Computed values

Calculations on a pair of neutral K and Y atoms in vacuum (lowest-energy electronic solution found, vs. two non-interacting atoms) with scalar-relativistic LDA (remark: not checked against measurements) yield an interaction energy (0.6 Å apart) of 780.3 eV, an interaction energy (0.7 Å apart) of 488.5 eV, an interaction energy (0.8 Å apart) of 315.1 eV, an interaction energy (0.9 Å apart) of 204.9 eV, an interaction energy (1 Å apart) of 135.0 eV and an interaction energy (1.1 Å apart) of 91.77 eV. With r2SCAN + Boltzmann transport with a constant mean free path, we obtain for trigonal Ni2In3 (P-3m1, No. 164) (DFT-r2SCAN optimised crystal structure) (remark: this method missed its lab check) an ordinary weak-field Hall coefficient at 295 K (negative if electron-like) (field along a) of 1.73 ×10⁻¹⁰ m³/C, an ordinary weak-field Hall coefficient at 295 K (negative if electron-like) (field along c) of 3.21 ×10⁻¹⁰ m³/C and an ordinary weak-field Hall coefficient at 295 K (negative if electron-like) (averaged over directions) of 2.22 ×10⁻¹⁰ m³/C. Calculations on wurtzite AlN with Ge on 12.5% of the cation sites and compensating vacancies on 4.17% of the cation sites (stress-free, one quasi-random Al40Ge6N48 cell, uniform polarization reversal through the layered hexagonal structure) with HSE06 on r2SCAN+rVV10 geometries yield a theoretical band gap (at the transition state) of 3.82 eV. Calculations on the first intermediate in the aqueous cleavage of the B-O bond of B(OH)2-OSi(OH)3 (a cluster model of borosilicate glass) by H2PO4⁻ (3 further explicit waters, etchant at 1 mol/L, associative path; at this point: adduct) with ωB97M-V/SMD//B3LYP-D4 yield a B-O Wiberg bond order (bond to the leaving group) of 0.79, an intrinsic atomic orbital charge on the central B of 0.87 e and an intrinsic atomic orbital charge on the leaving O of -0.91 e. Calculations on benzenethiol adsorbed on TiN (100), bare (1.16 nm² supercell) with rev-vdW-DF2//r2SCAN+rVV10 (remark: not checked against measurements) yield a molecular adsorption energy (negative if bound) of -1.03 eV. With HSE06, we obtain for the S_N defect in beta-Si3N4 (N site, CN = 3 (Si), d_avg = 1.74 Å, M = 1 μB (q = -2), 0 μB (q = -3), metastable at q = -2) (remark: it has rearranged away from the named sites; one charge is never the lowest (negative U); such values missed their lab check) a relaxation energy (charge -2, from the geometry of charge -3) of 1.15 eV, a Huang Rhys factor (charge -2, from the geometry of charge -3) of 34, an effective phonon energy (charge -2, along the -2/-3 configuration coordinate) of 29 meV, a relaxation energy (charge -3, from the geometry of charge -2) of 1.37 eV, a Huang Rhys factor (charge -3, from the geometry of charge -2) of 43 and an effective phonon energy (charge -3, along the -2/-3 configuration coordinate) of 28 meV. Calculations on C_Si–Ge_Si in α-quartz SiO2 (charge -1, spin 1/2, about C1 symmetry, nucleus: Ge with 4 O at 1.80 to 2.00 Å, part of the defect and with the most spin) with HSE06 (remark: this charge is never the stable one; the isotropic part lacks core polarization) yield an isotropic ⁷³Ge hyperfine coupling a of -884 MHz and an axial ⁷³Ge hyperfine coupling b (A∥ = a + 2b) of -12.1 MHz. Calculations on an O atom (neighbours Ga at 1.94 Å (which has 5 O), Ga at 2.00 Å (5 O), In at 2.18 Å (5 O), In at 2.22 Å (6 O)) in amorphous 4:2:3 indium-gallium-zinc oxide (non-defective cell, melt-quench realization 1, spectrum broadened by 1 eV, photon energies calibrated using the experimental ZnO peak) with r2SCAN with a full core hole (remark: such values missed their lab check; a learned potential made the glass) yield an onset of the O K-edge absorption (where the cross-section reaches 0.25 Mb) of 532.24 eV, a centroid of the O K-edge absorption (over 528 to 548 eV) of 538.92 eV, a peak energy of the O K-edge absorption (1st of 4 peaks) of 534.0 eV, a peak energy of the O K-edge absorption (2nd of 4 peaks) of 537.8 eV, a peak energy of the O K-edge absorption (3rd of 4 peaks) of 541.0 eV and a peak energy of the O K-edge absorption (4th of 4 peaks) of 547.1 eV. With HSE06 on r2SCAN geometries, we obtain for an In atom (with a share of the trapped electrons; neighbours O at 2.02, 2.03 and 2.12 Å; nearest metal Ga at 2.80 Å; 1.83 Å from the defect) at an O vacancy (charge 0; the missing O was bonded to 2 In and 1 Ga; nearest metals In at 1.7 Å, Ga at 1.7 Å, In at 1.8 Å, Zn at 3.4 Å and In at 3.8 Å) in low-density non-crystalline InGaZnO4 (mass density 4.75 g/cm³) (remark: such values missed their lab check, which had only other elements; a learned potential made the glass) a quadrupole coupling C_Q of ¹¹⁵In of -259 MHz and a field-gradient asymmetry η of 0.75. Calculations on an isolated pair of neutral Rb and Bi atoms (lowest electronic state found, positive if the Bi end is positive) with scalar-relativistic r2SCAN yield a dipole moment (0.8 Å apart) of -4.48 D, a dipole moment (0.9 Å apart) of -4.41 D, a dipole moment (1 Å apart) of -4.70 D, a dipole moment (1.1 Å apart) of -5.20 D, a dipole moment (1.2 Å apart) of -5.71 D and a dipole moment (1.3 Å apart) of -6.10 D. Calculations on interstitial O near the interface of amorphous HfO2 on amorphous InGaZn4O7 (7.1 Å into the amorphous InGaZn4O7 from interface 1, bonded to 1 In + 1 O + 1 Zn at charge 0, bonded to 1 Ga + 1 In + 1 Zn at charge -2) with HISS (remark: one site in one model; the defect moves or rebonds away from this site; not converged with the cell's size; the same calculation in HSE06 missed its lab check) yield a transition level above valence band of amorphous InGaZn4O7 (0/-2) of 2.26 eV. Calculations on the reaction Rh(EtCp)(chd)* + O* → Rh(chd)* + cyclo[C(CH2CH3)(O)CHCHCHCH]* on Rh(211) (chd: 1,3-cyclohexadiene) with RPBE//rev-vdW-DF2 (remark: a much lower path may exist; only an estimate, as no saddle converged) yield an activation barrier from the separately adsorbed reactants of 2.10 eV. Calculations on NiAl(110) slab, Al/Ni-terminated, with adsorbed atomic B with rev-vdW-DF2 yield a shortest bond from adsorbate B to surface Ni of 1.87 Å and a shortest bond from adsorbate B to surface Al of 2.15 Å. With rev-vdW-DF2//r2SCAN+rVV10, we obtain for the reaction SiH2(g) + H* → SiH3* (insertion in a surface bond) at a surface Ge atom next to Ge on H-covered Si(001)-2×1 (2.36 nm² cell) (remark: not checked against measurements; a structure isn't fully relaxed) a reaction energy (from the separated reactants to the product) of -2.88 eV. Calculations on CH3NCH adsorbed on Si-terminated ZrSi2(021) (axes c < a < b) with optB88-vdW//rev-vdW-DF2 (remark: the same calculation in rev-vdW-DF2 missed its lab check) yield a formation energy (against CH4(g), NH3(g) and H2(g)) of 1.51 eV. With r2SCAN, we obtain for the W_i defect in 3C-SiC (F-43m, No. 216) (lowest-energy state along the hop path) (remark: not checked against measurements) a relaxation volume (charge +1, Fermi level at the valence band top) of 22.3 Å³ and a relaxation volume (charge +1, Fermi level at the conduction band bottom) of 21.8 Å³.